crystal  symmetry  system  functional  result
monoclinic ordered SrBa0.5Ca0.5MgPAs  No. 8  -  PBEsol  bulk modulus 44 GPa
rhombohedral Bi1 F6 Rb3  No. 146  -  r2SCAN  formation energy -2.83 eV/atom
tetragonal Ge1 S1 Se1 Sr1  No. 123  -  LDA  electron effective mass 0.15 m_e
C54 titanium digermanide  No. 70  (001) biaxial strain, ε∥ = +1%, ε⊥ = 0  PBEsol+DMFT  largest lasting moment of a d shell in the paramagnet 0.102 μB; largest instantaneous moment of a d shell 1.638 μB; mass enhancement of the quasiparticles 1.117